First-principles data

BaMgIn2Sn (Imm2) | DFT-r2SCAN | interband ε_2 at 0.5 eV 40 | interband ε_2 at 0.75 eV 26 | interband ε_2 at 1 eV 25 | interband ε_2 at 1.25 eV 26 | interband ε_2 at 1.5 eV 23 | interband ε_2 at 2 eV 25
UB2C (Pmma) | DFT-r2SCAN | interband ε_2 at 3 eV 12 | interband ε_2 at 5 eV 8.3